Calculated properties

Compound & System & Functional & Remark & Result \\
\hline
OH-terminated amorphous HfO2 (6.7 OH nm⁻²) & reaction O-H* + Ru(tmm)(CO)3 → O-Ru(CO)3(tmm·H)* (Ru(tmm)(CO)3 = tricarbonyl(trimethylenemethane)ruthenium) at a full inhibitor layer of butanethiol (bound by BuSH + OH* → C4H9S* + H2O; 3.3 per nm²), 1.19 nm² periodic slab, gas held at 10 Pa & transition-state theory on rev-vdW-DF2//r2SCAN+rVV10 & not checked against measurements; from a constrained structure, not a true saddle; one patch of a glass that a learned potential made; the product can fall back, so it assumes a further step that takes 1 s; the true top may be higher; with estimated vibrations & base-10 logarithm of the per-site net rate in s⁻¹ at 150 °C, assuming no competing reactions -27.7; base-10 logarithm of the per-site net rate in s⁻¹ at 250 °C, assuming no competing reactions -25.2; base-10 logarithm of the per-site net rate in s⁻¹ at 350 °C, assuming no competing reactions -23.4 \\
bare Mo(110) slab & F atom (bonded to 3 Mo of the surface) of adsorbed atomic F, adsorption density 0.89 nm⁻² & r2SCAN ΔSCF on r2SCAN+rVV10 geometries & its lab check passed, but had no case like this & binding energy Eb of the fluorine 1s level with respect to the Fermi energy after calibration to one experimental line 684.64 eV \\
first intermediate in the aqueous cleavage of the Si-N bond of Si(NHSiH3)(NH2)2-NHSiH3 (a cluster model of silicon nitride) by acid hydrolysis with H3O⁺ & 3 further explicit waters, etchant at 1 mol/L, associative path; at this point: adduct & B3LYP-D4/C-PCM & - & d(Si–N) for the bond to the leaving group 1.729 Å; interatomic distance between Si and O in the new bond 1.907 Å; bond angle between the newly attached and departing groups 89 ° \\
gas-phase dissociation NsBu2 → CH3CH2CHNCH(CH3)CH2CH3 + CH3 & parent molecule: di-sec-butylaminyl radical & CCSD(T)//ωB97X-D3(BJ) & not checked against measurements & bond dissociation energy (BDE) at 0 K 0.77 eV \\
layered h-GaN (constrained flat) doped with 2.08 cat.% Be and with O on 2.08% of the anion sites & no applied stress, one SQS realization with cell contents Ga47BeN47O & r2SCAN+rVV10 & - & average Bader charge per Ga atom 1.71 e; average Bader charge per Be atom 1.75 e; average Bader charge per N atom -1.71 e; average Bader charge per O atom -1.47 e \\
cubic (B1) GaN with 4.17% cation-site Be and 4.17% anion-site O substitution & no applied stress, one SQS realization with cell contents Ga46Be2N46O2 & r2SCAN+rVV10 & not checked against measurements & a-axis lattice parameter 4.206 Å \\
reaction Al(CH3)2(Cp)* → Al(CH3)2* + (Cp)* on Al/Ir-terminated IrAl(110) & - & rev-vdW-DF2 & - & breaking Al-C bond distance at the TS 2.69 Å; magnitude of the imaginary vibrational wavenumber at the saddle point, slab kept rigid 116 cm⁻¹; net atomic Bader charges summed over the adsorbate in the transition state 0.50 e; ΔE_ZPE‡ for the forward reaction -0.02 eV \\
a free-standing (111) film of 5 cation layers cut from polar orthorhombic (Pca21) ZrO2 & polar axis c, with 1 × (NH2⁻ added on the positive face and H⁺ added on the negative face) per 46 Å² cell & r2SCAN+rVV10 & not checked against measurements & cation sublattice layer spacing L1–L2 (L1 at the positive face of the polarization P) 2.982 Å; cation sublattice layer spacing L2–L3 (L1 at the positive face of the polarization P) 2.957 Å; cation sublattice layer spacing L3–L4 (L1 at the positive face of the polarization P) 2.968 Å; cation sublattice layer spacing L4–L5 (L1 at the positive face of the polarization P) 2.954 Å \\